monoclinic Rb₂HgTeS (P2₁/m) by DFT-r2SCAN => r2SCAN band gap without spin-orbit coupling 1.26 eV
orthorhombic AgPSe₂ (P2₁2₁2₁) by DFT-r2SCAN => r2SCAN band gap without spin-orbit coupling 1.37 eV
monoclinic Tl₆Se₂S (C2/m) by DFT-r2SCAN => r2SCAN band gap without spin-orbit coupling 0.61 eV
orthorhombic Ca₃NbN₃ (Cmcm) by DFT-r2SCAN => r2SCAN band gap without spin-orbit coupling 0.90 eV
cubic RbAg₃Cd₄F₁₂ (Im-3) by DFT-r2SCAN => r2SCAN band gap without spin-orbit coupling 1.55 eV
rhombohedral Al₇Se₁₀ (R32) by DFT-r2SCAN => r2SCAN band gap without spin-orbit coupling 2.58 eV
rhombohedral Li₂Ta₄O₁₁ (R-3c) by DFT-r2SCAN => r2SCAN band gap without spin-orbit coupling 3.97 eV
In4SnS8 (R3m) by DFT-r2SCAN => r2SCAN band gap without spin-orbit coupling 0.78 eV; vs lab value: In4SnS8 (Fd-3m): band gap 2.0 eV (approximate)